rev-vdW-DF2 gives F substituting for one Si atom at a depth of 0.6 Å in Co/Si-terminated CoSi(100) (F displaced from the lattice site after relaxation) (remark: this method missed its lab check on pure metals; metastable, as the impurity lies lower away from the site) a ΔE_seg (this site minus the equivalent site at 4.4 Å depth) of -2.45 eV.